{"formula": "Si(100)-2×1 fully covered by F-Si-Si-F dimers", "case": "one impact of a neutral 5 eV Cl atom, incident along the normal, on a line that passes 1.31 Å from Si 2.5 Å below the top and 0.63 Å from Si 3.9 Å below the top, slab at 0 K", "xc": "r2SCAN molecular dynamics", "remark": "the total energy wasn't well conserved; one trajectory, not a mean", "peak recoil kinetic energy of any single Si atom in the slab [eV]": 0.47, "peak recoil kinetic energy of any single F atom in the slab [eV]": 0.55}